Ba₅Bi₂O₂(110) surface in #9
functional: r²SCAN+rVV10
surface energy: 0.60 J/m2

ZnAlON in Pmc21
functional: r²SCANh
computed least direct gap: 3.73 eV
density: 4.64 g/cm³
energy above competing phases: -10 meV/atom

LuCuO₂ in #166
functional: DFT (r2SCAN)
magnetic moment: 0.00 μB/atom

Hf₂CuSi₂(001) surface in #12
functional: DFT (r2SCAN)
work function: 4.81 eV